Q: What does r²SCAN give for Ba$_{2}$Ga$_{3}$Al$_{4}$Ge (P-4m2, #115)?
A: The volume is 22.8 Å³/atom.

Q: What does GGA-PBEsol give for NbRu5CoAl5 (I-4m2) (at 6 GPa)?
A: The computed band gap is 0.00 eV.

Q: What does r²SCAN give for Zr$_{3}$Pt$_{3}$Al$_{2}$Ga (Amm2, #38) (remark: doubtful: it relaxed to a cell whose proportions differ from the given one's by over 8%)?
A: The density of states within about 0.2 eV of the Fermi level is 0.545 states/eV per atom.

Task: estimate the BEEF-vdW result for Li$_{4}$NpO$_{5}$ (I4/m, #87).
Answer: shear modulus (Hill average) 54.62 GPa, Young's modulus (Hill average) 133.7 GPa, elastic constant C11 139.6 GPa, elastic constant C12 43.83 GPa, elastic constant C13 49.19 GPa and elastic constant C33 165.7 GPa

Task: estimate the GGA-PBEsol result for Ru$_{4}$Rh$_{2}$NiAl$_{7}$ (C2/m, #12).
Answer: lowest optical phonon at the zone centre (negative if imaginary) 143.1 cm⁻¹

Task: estimate the vdW-DF2 result for Sn$_{2}$Ge$_{3}$Se$_{2}$Te$_{3}$ (R-3m, #166).
Answer: density of states within about 0.2 eV of the Fermi level 0.026 states/eV per atom

Q: What does rVV10 give for C$_{6}$H$_{18}$Si$_{2}$Po (C2/c, #15)?
A: The hole mass (harmonic mean over directions) is 2.546 m_e, the shear modulus (Hill average) is 3.60 GPa, the Young's modulus (Hill average) is 9.61 GPa and the Poisson's ratio (Hill average) is 0.334.

Task: estimate the HSE06+D3(BJ) result for C14H14Cl2N2OZn (P-1) (at 2 GPa).
Answer: computed band gap 2.64 eV

Q: What does PET-OMAD-S (machine-learned potential) give for Ge$_{3}$Si$_{2}$C (P3m1, #156)?
A: The volume is 18.0 Å³/atom.

Q: What does PBEsol+U+SOC give for KMnOSe (P4/nmm) (remark: not the ground state)?
A: The density of states within about 0.2 eV of the Fermi level is 0.514 states/eV per atom, the largest spin moment on one atom is 4.338 μB and the largest orbital moment on one atom, in size is 0.047 μB.

Task: estimate the MACE-MPA-0 (machine-learned potential) result for W$_{5}$Mn$_{3}$ (I4/mmm, #139) (in the Fe$_{5}$Mn$_{3}$ lattice).
Answer: bulk modulus 683 GPa

Task: estimate the MACE-MPA-0 (machine-learned potential) result for TaWIr6 (P-6m2).
Answer: formation energy -0.48 eV/atom

Q: What does HSE give for MgMnCoPt (P4$_{2}$/mmc, #131)?
A: The computed band gap is 0.00 eV.

Task: estimate the r²SCAN result for Cd4Mg3ZnS2Te6 (Cm).
Answer: lattice constant a 30.11 Å, lattice constant b 4.431 Å, lattice constant c 7.690 Å, density 4.747 g/cm³, mean distance to the nearest neighbour 2.671 Å and β of the conventional cell 104.8 °

Q: What does HSE give for Rb$_{2}$AgNbO$_{4}$ (I-42m, #121) (in the Rb$_{2}$KNbO$_{4}$ lattice)?
A: The computed smallest direct gap is 3.568 eV.

Task: estimate the r²SCAN result for TaNbPd$_{4}$ (Cmmm, #65) (biaxially strained by +2% in the (001) plane, cell otherwise fixed).
Answer: density of states within about 0.2 eV of the Fermi level 0.544 states/eV per atom and mean in-plane stress, positive in tension 9.069 GPa